DFT results

A substitutional Er impurity at the Ta site in Aurivillius-phase SrBi$_2$Ta$_2$O$_9$ in Cmc2$_1$, No. 36 was studied in DD-RSH-CAM, where its distance between Er and its nearest neighbor O in the 0 charge state equals 2.13 angstrom, its magnitude of the Er displacement from its lattice site for defect charge 0 equals 0.26 angstrom, its distance between Er and its nearest neighbor O in the -2 charge state equals 2.14 angstrom and its magnitude of the Er displacement from its lattice site for defect charge -2 equals 0.12 angstrom.